Simulation summary

| Compound | Space group | System | Theory | Remark | Result |
|---|---|---|---|---|---|
| zinc-blende gallium arsenide | - | V_As–Sn_Ga center, energetically preferred configuration in each charge state | HSE | - | defect relaxation volume for q = 0 -7.6 Å³; lowest (most negative or least positive) strain derivative of the formation energy among defect orientations, (001) biaxial tension, q = 0 -19 meV/%; maximum dE_f/dε over defect orientations for biaxial tensile strain in the (001) plane, charge state 0 155 meV/%; strain derivative of the defect formation energy for uniaxial stress along [110] (tensile strain positive), charge state 0, minimum over defect orientations -24 meV/%; rate of change of the formation energy with uniaxial-stress tensile strain along [110], q = 0, highest value over orientations 127 meV/% |
| wurtzite GaN | P63mc | Mn on Ga's site next to a vacancy of Ga, in its lowest form at each charge | DD-r²SCAN | the spin is unsure; not checked against measurements | defect relaxation volume for q = 0 3.2 Å³; rate of change of formation energy with (001) in-plane biaxial tensile strain at charge 0 -114 meV/%; strain derivative of the defect formation energy for uniaxial stress along [100] (tensile strain positive), charge state 0, minimum over defect orientations -50 meV/%; rate of change of the formation energy with uniaxial-stress tensile strain along [100], q = 0, highest value over orientations -33 meV/% |
| wurtzite beryllium oxide | No. 186 | Li_Be–Li_Be center, energetically preferred configuration in each charge state | r²SCAN | not checked against measurements | V_rel (q = -1, E_F = VBM) 9.6 Å³; relaxation volume ΔV_rel of the -1 charge state, Fermi energy at the conduction band edge 1.7 Å³; linear strain dependence of the formation energy under in-plane biaxial tension on (001), defect charge -1, Fermi level pinned at the valence band edge -345 meV/%; rate of change of the formation energy with uniaxial-stress tensile strain along [100], q = -1, Fermi energy at the valence band edge, lowest value over orientations -135 meV/%; formation energy change per unit tensile strain under [100] uniaxial stress, highest value over orientations, q = -1, E_F at the valence band maximum -127 meV/% |
| monoclinic zirconia | No. 14 | Mg_Zr–Ge_Zr center, energetically preferred configuration in each charge state | r²SCAN | not checked against measurements | V_rel (q = -2, E_F = VBM) 0.1 Å³; relaxation volume ΔV_rel of the -2 charge state, Fermi energy at the conduction band edge -0.1 Å³; linear strain dependence of the formation energy under in-plane biaxial tension on (001), defect charge -2, Fermi level pinned at the valence band edge 127 meV/%; strain coefficient of the formation energy for uniaxial stress along [100], tension positive, charge state q = -2, E_F = VBM -78 meV/% |